At the HSE06 hybrid DFT level, ZrO₂ in the monoclinic P21/c phase with cation-site fractions of 6.25% Al and 6.25% Y and a compensating O-site vacancy fraction of 3.12% (relaxed lattice parameters and positions (zero stress), one Zr₂₈Al₂Y₂O₆₂ SQS, no configurational averaging) (remark: not checked against measurements) shows an average high-frequency dielectric constant ε∞ of 4.32.